Relaxed structures from a DFT study of interstitial Ar at the Lomer edge dislocation in Si (Fd-3m)

They can include metastable forms and reference structures, such as a clean host or a free molecule. Learned potentials proposed many of the starting structures, and made any amorphous part.

The defect in the dipole's cell (ArSi560), relaxed in r2SCAN:
561
Lattice="19.118 -19.3038 -1.9265 19.1181 19.3038 1.9234 0 0 15.3992" pbc="T T T"
Si 19.197 -17.248 -0.002
Si 21.214 -15.868 -0.002
Si 17.388 -15.84 -0.002
Si 15.895 -11.674 -0.001
Si 19.626 -11.741 -0.002
Si 23.465 -11.738 -0.003
Si 12.126 -11.551 -0.002
Si 25.445 -10.378 -0.004
Si 10.193 -10.287 -0.001
Si 14.05 -10.289 -0.002
Si 17.784 -10.315 -0.002
Si 21.549 -10.349 -0.003
Si 8.273 -6.47 -0.001
Si 12.114 -6.469 -0.002
Si 15.824 -6.307 -0.002
Si 19.526 -6.195 -0.003
Si 23.386 -6.179 -0.009
Si 27.333 -6.066 -0.012
Si 31.291 -6.067 -0.011
Si 10.193 -5.236 -0.001
Si 6.49 -5.021 -0.001
Si 13.896 -5.021 -0.002
Si 17.575 -4.814 -0.002
Si 21.389 -4.808 -0.003
Si 25.273 -4.755 -0.01
Si 33.351 -4.756 -0.01
Si 29.312 -4.646 -0.035
Si 9.002 -1.244 -0.001
Si 11.384 -1.244 -0.001
Si 5.411 -0.765 -0.001
Si 14.974 -0.764 -0.002
Si 1.542 -0.708 -0.001
Si 18.845 -0.708 -0.002
Si 22.716 -0.663 -0.005
Si 35.907 -0.663 -0.006
Si 26.653 -0.533 -0.006
Si 31.972 -0.534 -0.006
Si 18.851 -18.591 1.924
Si 17.578 -14.484 1.923
Si 21.393 -14.498 1.923
Si 19.53 -13.107 1.923
Si 23.393 -13.139 1.922
Si 15.829 -12.985 1.924
Si 10.194 -9.007 1.923
Si 14.05 -9.005 1.923
Si 17.782 -8.981 1.923
Si 21.548 -8.958 1.922
Si 25.443 -8.946 1.922
Si 29.312 -8.938 1.922
Si 8.261 -7.744 1.924
Si 12.125 -7.743 1.923
Si 15.893 -7.619 1.923
Si 19.626 -7.56 1.923
Si 23.466 -7.575 1.922
Si 27.37 -7.501 1.922
Si 10.193 -3.991 1.924
Si 6.585 -3.72 1.924
Si 13.801 -3.72 1.923
Si 17.378 -3.458 1.922
Si 21.191 -3.439 1.922
Si 25.082 -3.376 1.922
Si 33.543 -3.378 1.923
Si 29.314 -3.292 1.922
Si 8.506 -2.476 1.923
Si 11.88 -2.477 1.924
Si 4.991 -2.097 1.924
Si 15.395 -2.096 1.923
Si 19.184 -2.052 1.923
Si 23.019 -2.019 1.923
Si 26.965 -1.974 1.922
Si 31.66 -1.976 1.922
Si 35.604 -2.019 1.922
Ar 29.313 -0.377 1.923
Si 7.938 1.894 1.924
Si 12.448 1.894 1.924
Si 3.937 2.021 1.924
Si 16.45 2.021 1.923
Si 20.309 2.056 1.923
Si 24.106 2.102 1.923
Si 34.519 2.103 1.922
Si 27.622 2.492 1.921
Si 31.003 2.492 1.923
Si 10.193 3.108 1.924
Si 6.042 3.341 1.924
Si 14.344 3.34 1.924
Si 18.291 3.436 1.923
Si 22.118 3.462 1.923
Si 25.699 3.73 1.923
Si 32.925 3.731 1.922
Si 29.313 4.005 1.922
Si 8.256 7.477 1.923
Si 12.131 7.477 1.923
Si 16.04 7.564 1.923
Si 19.88 7.562 1.923
Si 23.61 7.629 1.922
Si 27.38 7.752 1.923
Si 10.194 8.918 1.923
Si 14.06 8.925 1.922
Si 17.956 8.953 1.923
Si 21.721 8.988 1.923
Si 25.455 9.014 1.923
Si 23.681 12.996 1.922
Si 16.12 13.123 1.918
Si 19.978 13.108 1.923
Si 18.116 14.496 1.922
Si 21.929 14.489 1.923
Si 19.199 -17.248 3.849
Si 21.215 -15.867 3.848
Si 17.392 -15.838 3.85
Si 15.896 -11.673 3.849
Si 19.627 -11.74 3.848
Si 23.466 -11.738 3.848
Si 12.127 -11.547 3.849
Si 25.445 -10.377 3.849
Si 10.194 -10.285 3.849
Si 14.052 -10.287 3.848
Si 17.785 -10.315 3.848
Si 21.55 -10.348 3.848
Si 8.273 -6.469 3.848
Si 12.114 -6.468 3.848
Si 15.825 -6.307 3.848
Si 19.527 -6.194 3.848
Si 10.193 -5.235 3.849
Si 6.49 -5.02 3.849
Si 13.897 -5.02 3.848
Si 17.575 -4.813 3.847
Si 21.39 -4.807 3.848
Si 9.002 -1.244 3.849
Si 11.384 -1.244 3.849
Si 5.411 -0.765 3.85
Si 14.974 -0.764 3.848
Si 18.845 -0.708 3.849
Si 35.907 -0.663 3.849
Si 7.545 0.545 3.849
Si 12.841 0.545 3.849
Si 3.604 0.668 3.85
Si 16.782 0.668 3.848
Si 20.654 0.713 3.849
Si 10.193 4.568 3.849
Si 6.168 4.738 3.849
Si 14.219 4.737 3.849
Si 18.113 4.806 3.848
Si 21.928 4.819 3.848
Si 25.605 5.034 3.847
Si 33.02 5.035 3.846
Si 8.23 6.03 3.849
Si 12.156 6.03 3.849
Si 16.111 6.163 3.849
Si 19.976 6.195 3.848
Si 23.676 6.318 3.847
Si 27.39 6.479 3.849
Si 31.234 6.48 3.848
Si 17.958 10.343 3.849
Si 21.723 10.323 3.847
Si 25.455 10.298 3.847
Si 14.063 10.357 3.849
Si 16.04 11.727 3.849
Si 19.878 11.742 3.848
Si 23.612 11.684 3.847
Si 12.136 11.802 3.849
Si 22.126 15.844 3.848
Si 18.314 15.865 3.848
Si 20.321 17.251 3.848
Si 23.386 -6.179 3.853
Si 27.333 -6.065 3.856
Si 31.291 -6.067 3.856
Si 25.274 -4.755 3.854
Si 33.351 -4.756 3.856
Si 29.312 -4.646 3.879
Si 1.542 -0.708 3.85
Si 22.717 -0.664 3.851
Si 26.653 -0.533 3.851
Si 31.972 -0.534 3.851
Si 24.525 0.771 3.853
Si 34.1 0.773 3.851
Si 28.094 1.311 3.917
Si 30.53 1.311 3.918
Si 29.313 5.247 3.851
Si 18.847 -18.592 5.773
Si 17.581 -14.481 5.774
Si 21.394 -14.498 5.773
Si 19.532 -13.106 5.773
Si 23.394 -13.139 5.773
Si 15.837 -12.977 5.779
Si 10.194 -9.004 5.773
Si 14.051 -9.001 5.772
Si 17.784 -8.978 5.772
Si 21.547 -8.96 5.774
Si 25.442 -8.947 5.777
Si 29.312 -8.936 5.774
Si 8.261 -7.742 5.774
Si 12.126 -7.741 5.773
Si 15.895 -7.617 5.773
Si 19.628 -7.559 5.773
Si 23.464 -7.578 5.777
Si 27.366 -7.501 5.78
Si 10.193 -3.99 5.774
Si 6.582 -3.72 5.774
Si 13.804 -3.72 5.773
Si 17.388 -3.458 5.773
Si 21.214 -3.436 5.773
Si 25.16 -3.344 5.772
Si 33.465 -3.345 5.773
Si 29.313 -3.12 5.764
Si 8.504 -2.476 5.774
Si 11.882 -2.477 5.774
Si 4.986 -2.097 5.774
Si 15.401 -2.096 5.773
Si 19.197 -2.052 5.773
Si 23.054 -2.02 5.773
Si 35.57 -2.02 5.772
Si 27.052 -1.892 5.769
Si 31.573 -1.893 5.769
Si 7.938 1.894 5.774
Si 12.448 1.894 5.774
Si 3.937 2.021 5.775
Si 16.45 2.021 5.774
Si 20.307 2.056 5.774
Si 24.101 2.106 5.776
Si 34.524 2.107 5.775
Si 27.599 2.526 5.822
Si 31.026 2.525 5.823
Si 10.193 3.107 5.774
Si 6.043 3.341 5.774
Si 14.343 3.34 5.774
Si 18.29 3.436 5.774
Si 22.114 3.465 5.775
Si 25.676 3.752 5.785
Si 32.949 3.753 5.785
Si 29.313 4.015 5.786
Si 8.256 7.477 5.774
Si 12.131 7.477 5.774
Si 16.039 7.564 5.774
Si 19.879 7.563 5.773
Si 23.61 7.63 5.773
Si 27.379 7.756 5.773
Si 10.194 8.918 5.775
Si 14.06 8.926 5.775
Si 17.956 8.954 5.774
Si 21.72 8.989 5.773
Si 25.454 9.016 5.773
Si 23.681 12.997 5.772
Si 16.12 13.124 5.779
Si 19.978 13.109 5.773
Si 18.115 14.496 5.774
Si 21.929 14.49 5.773
Si 19.196 -17.249 7.698
Si 21.213 -15.868 7.697
Si 17.389 -15.84 7.697
Si 15.903 -11.662 7.698
Si 19.628 -11.739 7.698
Si 23.466 -11.739 7.699
Si 12.13 -11.539 7.698
Si 25.445 -10.378 7.701
Si 10.193 -10.281 7.699
Si 14.055 -10.281 7.698
Si 17.791 -10.308 7.698
Si 21.551 -10.349 7.699
Si 8.272 -6.468 7.699
Si 12.115 -6.468 7.698
Si 15.827 -6.306 7.698
Si 19.531 -6.192 7.698
Si 23.395 -6.169 7.698
Si 27.349 -6.04 7.697
Si 31.275 -6.041 7.697
Si 10.193 -5.235 7.699
Si 6.489 -5.02 7.699
Si 13.898 -5.02 7.698
Si 17.579 -4.813 7.698
Si 21.395 -4.806 7.698
Si 25.287 -4.742 7.697
Si 33.337 -4.743 7.698
Si 29.312 -4.575 7.696
Si 9.002 -1.244 7.698
Si 11.384 -1.244 7.699
Si 5.409 -0.765 7.699
Si 14.976 -0.764 7.698
Si 1.537 -0.709 7.699
Si 18.85 -0.709 7.698
Si 22.724 -0.666 7.698
Si 35.9 -0.665 7.696
Si 26.667 -0.543 7.697
Si 31.958 -0.543 7.696
Si 7.544 0.544 7.699
Si 12.842 0.544 7.698
Si 3.602 0.667 7.699
Si 16.785 0.668 7.698
Si 20.659 0.711 7.697
Si 24.531 0.769 7.698
Si 34.094 0.77 7.696
Si 28.121 1.252 7.707
Si 30.504 1.252 7.708
Si 10.193 4.568 7.699
Si 6.168 4.738 7.699
Si 14.218 4.737 7.699
Si 18.112 4.806 7.699
Si 21.926 4.821 7.699
Si 25.596 5.046 7.708
Si 33.028 5.046 7.708
Si 29.312 5.263 7.705
Si 8.231 6.03 7.699
Si 12.156 6.03 7.699
Si 16.11 6.163 7.699
Si 19.974 6.197 7.699
Si 23.668 6.326 7.703
Si 27.386 6.487 7.701
Si 31.238 6.488 7.7
Si 17.958 10.342 7.701
Si 21.721 10.326 7.696
Si 25.454 10.301 7.696
Si 14.064 10.356 7.704
Si 16.041 11.725 7.703
Si 19.877 11.744 7.698
Si 23.61 11.686 7.697
Si 12.139 11.802 7.707
Si 22.117 15.845 7.698
Si 18.292 15.868 7.699
Si 20.308 17.252 7.698
Si 18.846 -18.592 9.623
Si 17.58 -14.482 9.621
Si 21.393 -14.499 9.622
Si 19.531 -13.107 9.622
Si 23.393 -13.142 9.622
Si 15.837 -12.977 9.617
Si 10.194 -9.004 9.624
Si 14.052 -9.001 9.625
Si 17.786 -8.977 9.624
Si 21.55 -8.956 9.622
Si 25.447 -8.939 9.622
Si 29.312 -8.931 9.622
Si 8.26 -7.742 9.624
Si 12.126 -7.741 9.624
Si 15.896 -7.617 9.624
Si 19.63 -7.558 9.623
Si 23.469 -7.572 9.622
Si 27.374 -7.488 9.622
Si 10.193 -3.99 9.624
Si 6.582 -3.72 9.624
Si 13.805 -3.719 9.623
Si 17.389 -3.457 9.623
Si 21.217 -3.435 9.622
Si 25.164 -3.342 9.622
Si 33.461 -3.343 9.622
Si 29.312 -3.113 9.622
Si 8.504 -2.476 9.623
Si 11.882 -2.477 9.624
Si 4.984 -2.098 9.624
Si 15.402 -2.097 9.623
Si 19.199 -2.052 9.623
Si 23.058 -2.019 9.622
Si 35.566 -2.019 9.622
Si 27.059 -1.892 9.622
Si 31.566 -1.893 9.622
Si 7.938 1.893 9.623
Si 12.449 1.893 9.623
Si 3.936 2.02 9.624
Si 16.451 2.02 9.623
Si 20.31 2.054 9.622
Si 24.105 2.102 9.623
Si 34.52 2.103 9.621
Si 27.623 2.49 9.621
Si 31.002 2.49 9.622
Si 10.193 3.107 9.623
Si 6.042 3.34 9.623
Si 14.344 3.339 9.623
Si 18.292 3.435 9.623
Si 22.117 3.463 9.623
Si 25.697 3.73 9.622
Si 32.927 3.731 9.621
Si 29.313 4.005 9.622
Si 8.256 7.477 9.624
Si 12.131 7.477 9.625
Si 16.039 7.564 9.625
Si 19.878 7.563 9.624
Si 23.602 7.641 9.623
Si 27.376 7.764 9.622
Si 10.193 8.92 9.625
Si 14.059 8.925 9.627
Si 17.955 8.953 9.625
Si 21.714 8.995 9.623
Si 25.45 9.022 9.623
Si 23.679 12.997 9.622
Si 16.111 13.133 9.624
Si 19.974 13.11 9.623
Si 18.11 14.498 9.623
Si 21.926 14.49 9.623
Si 19.198 -17.248 11.547
Si 21.214 -15.868 11.547
Si 17.392 -15.838 11.546
Si 15.896 -11.673 11.548
Si 19.626 -11.741 11.546
Si 23.465 -11.739 11.545
Si 12.127 -11.547 11.547
Si 25.445 -10.379 11.543
Si 10.194 -10.285 11.548
Si 14.052 -10.287 11.548
Si 17.785 -10.315 11.548
Si 21.549 -10.35 11.545
Si 8.272 -6.468 11.549
Si 12.114 -6.468 11.549
Si 15.826 -6.306 11.549
Si 19.531 -6.192 11.548
Si 23.395 -6.169 11.546
Si 27.349 -6.04 11.547
Si 31.275 -6.041 11.547
Si 10.193 -5.235 11.549
Si 6.489 -5.02 11.549
Si 13.898 -5.02 11.548
Si 17.578 -4.813 11.548
Si 21.395 -4.806 11.547
Si 25.287 -4.742 11.547
Si 33.337 -4.743 11.547
Si 29.312 -4.575 11.549
Si 9.002 -1.244 11.548
Si 11.384 -1.244 11.548
Si 5.409 -0.765 11.549
Si 14.976 -0.764 11.548
Si 1.537 -0.709 11.549
Si 18.85 -0.709 11.548
Si 22.724 -0.666 11.547
Si 35.9 -0.665 11.547
Si 26.667 -0.543 11.548
Si 31.958 -0.543 11.548
Si 7.544 0.544 11.548
Si 12.842 0.544 11.548
Si 3.602 0.667 11.549
Si 16.785 0.668 11.548
Si 20.659 0.712 11.547
Si 24.531 0.769 11.547
Si 34.094 0.77 11.546
Si 28.121 1.252 11.535
Si 30.504 1.252 11.537
Si 10.193 4.567 11.548
Si 6.168 4.737 11.548
Si 14.219 4.736 11.548
Si 18.113 4.805 11.548
Si 21.926 4.82 11.546
Si 25.596 5.046 11.536
Si 33.028 5.046 11.535
Si 29.313 5.263 11.539
Si 8.231 6.029 11.548
Si 12.155 6.029 11.548
Si 16.112 6.161 11.548
Si 19.975 6.195 11.547
Si 23.669 6.326 11.542
Si 27.386 6.487 11.544
Si 31.238 6.488 11.543
Si 17.955 10.346 11.549
Si 21.72 10.326 11.549
Si 25.453 10.302 11.549
Si 14.058 10.364 11.549
Si 16.037 11.731 11.549
Si 19.875 11.745 11.549
Si 23.609 11.687 11.548
Si 12.131 11.816 11.549
Si 22.115 15.845 11.548
Si 18.288 15.869 11.548
Si 20.306 17.251 11.548
Si 27.599 2.526 13.42
Si 31.025 2.526 13.422
Si 18.85 -18.592 13.472
Si 17.578 -14.484 13.472
Si 21.392 -14.498 13.472
Si 19.53 -13.107 13.472
Si 23.393 -13.14 13.471
Si 15.829 -12.985 13.473
Si 10.194 -9.007 13.473
Si 14.05 -9.005 13.473
Si 17.782 -8.981 13.472
Si 21.546 -8.96 13.469
Si 25.441 -8.948 13.466
Si 29.312 -8.936 13.47
Si 8.261 -7.744 13.473
Si 12.125 -7.743 13.473
Si 15.893 -7.619 13.473
Si 19.626 -7.561 13.471
Si 23.464 -7.578 13.467
Si 27.366 -7.502 13.463
Si 10.193 -3.99 13.474
Si 6.582 -3.72 13.474
Si 13.804 -3.72 13.473
Si 17.388 -3.457 13.472
Si 21.214 -3.435 13.472
Si 25.159 -3.344 13.471
Si 33.465 -3.345 13.472
Si 29.313 -3.12 13.48
Si 8.504 -2.476 13.473
Si 11.882 -2.477 13.473
Si 4.985 -2.097 13.474
Si 15.401 -2.096 13.473
Si 19.197 -2.052 13.473
Si 23.054 -2.02 13.472
Si 35.569 -2.02 13.472
Si 27.052 -1.892 13.476
Si 31.573 -1.893 13.476
Si 7.938 1.894 13.473
Si 12.448 1.893 13.473
Si 3.937 2.021 13.473
Si 16.45 2.021 13.472
Si 20.307 2.055 13.472
Si 24.101 2.105 13.47
Si 34.524 2.107 13.468
Si 10.193 3.107 13.473
Si 6.042 3.34 13.473
Si 14.343 3.34 13.473
Si 18.29 3.436 13.473
Si 22.114 3.464 13.471
Si 25.676 3.752 13.459
Si 32.948 3.753 13.458
Si 29.312 4.015 13.458
Si 8.256 7.477 13.472
Si 12.131 7.477 13.472
Si 16.04 7.563 13.471
Si 19.88 7.562 13.472
Si 23.61 7.63 13.472
Si 27.379 7.756 13.472
Si 10.193 8.919 13.472
Si 14.06 8.924 13.47
Si 17.956 8.952 13.471
Si 21.721 8.988 13.472
Si 25.454 9.016 13.472
Si 23.679 12.998 13.473
Si 16.111 13.133 13.473
Si 19.974 13.111 13.473
Si 18.11 14.498 13.473
Si 21.926 14.49 13.473
Si 28.094 1.311 15.325
Si 30.531 1.311 15.326
Si 7.545 0.545 15.398
Si 12.841 0.545 15.398
Si 3.604 0.668 15.399
Si 16.782 0.668 15.397
Si 20.654 0.712 15.397
Si 24.525 0.771 15.393
Si 34.099 0.773 15.392
Si 10.193 4.568 15.398
Si 6.168 4.738 15.398
Si 14.219 4.737 15.398
Si 18.113 4.806 15.398
Si 21.928 4.818 15.398
Si 25.605 5.034 15.398
Si 33.019 5.035 15.397
Si 29.312 5.247 15.393
Si 8.23 6.03 15.397
Si 12.156 6.03 15.398
Si 16.111 6.163 15.398
Si 19.976 6.195 15.397
Si 23.676 6.318 15.397
Si 27.39 6.48 15.395
Si 31.234 6.48 15.394
Si 17.959 10.341 15.396
Si 21.723 10.323 15.397
Si 25.456 10.298 15.398
Si 14.064 10.356 15.393
Si 16.042 11.724 15.393
Si 19.878 11.742 15.397
Si 23.612 11.684 15.397
Si 12.14 11.802 15.39
Si 22.117 15.845 15.398
Si 18.291 15.868 15.398
Si 20.308 17.252 15.398
